- 4H-SiC(000-1), with one H on each top C atom, etch step (*Si)3CH + NF2(g) → (*Si)3C• + NHF2(g) (NF2• taking H), 0.98 nm² cell: HSE06-D3(BJ)//r2SCAN+rVV10 with a ωB97M-V cluster correction (remark: not checked against measurements; its electronic state is in doubt; on the hexagonally stacked one of this polytype's two terraces) pre-reaction adsorption energy (negative = favorable) -0.12 eV
- adsorbate-free monoclinic HfO$_2$($\bar{1}$11), reaction WCl5 → WCl4* + Cl* (dissociative adsorption), 1.31 nm² cell: r2SCAN+rVV10 (remark: not checked against measurements) adsorption energy prior to reaction, negative for binding -3.73 eV, E(product) − E(separated reactants) -3.93 eV, reaction energy for the lowest-energy site found, from separated reactants to product -4.08 eV
- OH-terminated α-cristobalite SiO$_2$(101), 4.9 single SiOH/nm², reaction O-Ni(acac)* + N2H4 → O-Ni(NHNH2)* + Hacac (co-reactant's ligand exchange; following O-H* + Ni(acac)2 → O-Ni(acac)* + Hacac; the grafted Ni is bonded to one O and one OH of the surface), 1.63 nm² cell: RPBE//r2SCAN+rVV10 (remark: not checked against measurements) adsorption energy prior to reaction, negative for binding -0.93 eV, reaction energy ΔE, separated reactants → separated products 0.18 eV, energy of reaction from isolated reactants to isolated products, at the best site identified 0.23 eV, pre-desorption reaction energy, from separated reactants to adsorbed products 0.07 eV, ΔE$_{des}$ of the gaseous product 0.11 eV
- clean mixed-dimer 2×4 reconstruction of GaP(001), reaction Si2H6(g) → SiH3* + SiH3* (dissociative adsorption; SiH3 goes to the Ga atom and SiH3 to the P atom) at the two atoms of one dimer (bare Ga and bare P), 2.36 nm² cell: r2SCAN+rVV10 (remark: not checked against measurements) adsorption energy prior to reaction (negative values indicate binding) -0.43 eV, reaction energy referenced to the separated reactants, for the most favorable site found -1.27 eV
- otherwise H-terminated InN(0001), reaction N2H4(g) + CH3* → N2H3* + CH4(g) (exchange with a surface group; the molecule's H atom bonds to the surface group's C atom, and the rest of the molecule stays on the surface) at a surface In atom, H on three top atoms in four, a neighbouring In bears H, 1.30 nm² cell: rev-vdW-DF2//r2SCAN+rVV10 (remark: not checked against measurements) adsorption energy prior to reaction, negative for binding -1.46 eV, pre-desorption reaction energy, from separated reactants to adsorbed products -0.66 eV
- bare amorphous InGaZnO4, etch step Br2(g) → Br (on 1 In and 1 Zn) + Br (on 1 O) (Br2 breaking its Br-Br bond), 1.16 nm² cell: rev-vdW-DF2//r2SCAN+rVV10 (remark: not checked against measurements; one patch of a glass that a learned potential made) pre-reaction adsorption energy (negative = favorable) -1.32 eV
- hydroxylated α-Al$_2$O$_3$(0001) (15.3 bridging OH nm⁻²), reaction O-H* + YCp3 → O-Y(C5H5)2* + CpH (first ligand exchange), 1.37 nm² cell: RPBE//r2SCAN+rVV10 (remark: not checked against measurements; a ligand has slipped in that state) adsorption energy prior to reaction (negative values indicate binding) 1.43 eV
- bare Ge(001)-2×1 surface, reaction GeH3SiH3(g) → GeH2SiH3* + H* (dissociative adsorption) at the two atoms of one dimer (bare Ge and bare Ge), 2.56 nm² cell: RPBE//r2SCAN+rVV10 (remark: not checked against measurements) adsorption energy prior to reaction, negative for binding 0.19 eV, E(product) − E(separated reactants) -0.90 eV
- bare GaAs (110) slab subjected to +1.5% in-plane strain, reaction PH3(g) → PH2* + H* (dissociative adsorption; PH2 goes to the Ga atom and H to the As atom) at two bonded surface atoms (bare Ga and bare As), 1.39 nm² cell: HSE06-D3(BJ)//r2SCAN+rVV10 (remark: not checked against measurements) adsorption energy prior to reaction, negative for binding -0.96 eV, E(product) − E(separated reactants) -0.75 eV
- α-AlF$_3$(11$\bar{2}$0) slab, ligand transfer F* + Hacac → acac* + HF, which hands acac to a top Al atom (originally bonded to 5 F), 1.39 nm² cell: HSE06-D3(BJ)//r2SCAN+rVV10 (remark: not checked against measurements) pre-reaction adsorption energy, negative for a bound state -2.27 eV, energy of the adsorbed product state with respect to the separated reactants -2.31 eV, E$_{rxn}$ for the most stable form of the surface found, isolated reactants to isolated products -1.51 eV
- (100) silicon with a 2×1 dimer reconstruction and every dimer atom singly H-terminated, etch step (*Si)2(*SiH)Si• + IF5(g) → (*Si)2(*SiH)SiF + IF4(g) (the dangling bond taking F from IF5), 1.18 nm² cell: HSE06-D3(BJ)//r2SCAN+rVV10 with a ωB97M-V cluster correction (remark: not checked against measurements) pre-reaction adsorption energy (negative = favorable) -0.37 eV
- hydroxylated (010) surface of β-Ga$_2$O$_3$ with terminal and bridging OH densities of 5.8 and 5.8 nm⁻², respectively, reaction O-InEt2* + H2O → O-InEt(OH)* + C2H6 (co-reactant's ligand exchange; following O-H* + InEt3 → O-InEt2* + C2H6; the grafted In is bonded to one O and two OH of the surface), 1.37 nm² cell: rev-vdW-DF2//r2SCAN+rVV10 (remark: not checked against measurements) adsorption energy prior to reaction, negative for binding -0.73 eV, reaction energy ΔE, separated reactants → separated products -0.94 eV, energy of reaction from isolated reactants to isolated products, at the best site identified -1.65 eV, pre-desorption reaction energy, from separated reactants to adsorbed products -1.20 eV, ΔE$_{des}$ of the gaseous product 0.26 eV
- zinc-blende-structure ZnS(110), clean, etch step Cl2(g) → Cl (on 1 S) + Cl (on 1 Zn) (Cl2 breaking its Cl-Cl bond), 1.22 nm² cell: rev-vdW-DF2//r2SCAN+rVV10 (remark: not checked against measurements) pre-reaction adsorption energy, negative for a bound state -0.41 eV, energy of the product relative to the separated reactants -0.88 eV
- β-Si$_3$N$_4$(0001) with NH$_2$ at 6.0 × 10¹⁴ cm⁻² and NH at 6.0 × 10¹⁴ cm⁻², reaction N-H* + Ta(NtBu)(NEt2)3 → N-Ta(NHtBu)(NEt2)3* (addition across a double bond), 1.50 nm² cell: rev-vdW-DF2//r2SCAN+rVV10 (remark: not checked against measurements) adsorption energy prior to reaction (negative values indicate binding) -0.87 eV, E(product) − E(separated reactants) 0.54 eV, reaction energy referenced to the separated reactants, for the most favorable site found -0.27 eV
- hydroxylated wurtzite ZnO(0001), with 5.6 bridging OH per nm², reaction O-H* + InCl3 → O-InCl2* + HCl (first ligand exchange), 1.08 nm² cell: HSE06-D3(BJ)//r2SCAN+rVV10 (remark: not checked against measurements; includes a rearrangement of the surface; the polar slab has an unscreened field) adsorption energy prior to reaction (negative values indicate binding) -3.15 eV
- (100)-oriented HfF$_4$ surface, ligand transfer F* + AlCl(CH3)2 → Cl* + AlF(CH3)2, which hands Cl to a top Hf atom (originally bonded to 6 F; already with 1 Cl in place of as many F), 1.52 nm² cell: RPBE//r2SCAN+rVV10 (remark: not checked against measurements) pre-reaction adsorption energy, negative for a bound state -0.40 eV, overall reaction energy, separated reactants to separated products 0.73 eV, energy of the adsorbed product state with respect to the separated reactants 0.08 eV, energy change on desorption of the gaseous product 0.66 eV